First-principles data

We ran transition-state theory on rev-vdW-DF2//r²SCAN+rVV10 on the reaction Mo(CO)5* + H2 → Mo(CO)5(H2) (which leaves the surface) on amorphous SiO2 with 4.1 OH per nm², carrying the product of Mo(CO)6 → Mo(CO)5* + CO (1.45 nm² cell, gas at 10 Pa) (remark: not checked against measurements; one patch of a glass that a learned potential made; the slab has a lower form) and found that its Arrhenius activation energy of the reaction from the adsorbed state (250 °C) is 0.45 eV, its log10 of the rate constant of the reaction from the adsorbed state in s⁻¹ (250 °C) is 6.4, its log10 of the reverse rate constant in s⁻¹ (250 °C) is 10.4, its Arrhenius activation energy of desorption of the gaseous product (250 °C) is 0.60 eV, its log10 of the rate constant of desorption of the gaseous product in s⁻¹ (250 °C) is 12.2 and its log10 of the reaction probability per collision (250 °C) is -4.6.